When Bi₃VO₇ (P1̄) is calculated with r2SCAN meta-GGA, the effective mass of electrons is 5.90 m0.

When GdYO₂S (P3m1) is calculated with r2SCAN meta-GGA, the effective mass of electrons is 0.93 m0.

When BaYMgNbO₆ (P1) is calculated with r2SCAN meta-GGA, the effective mass of electrons is 2.70 m0.

We ran r²SCAN+rVV10 on C₁₆H₁₈Cl₂N₂OZn (P1̄) and found that its effective mass of electrons is 14.00 m0.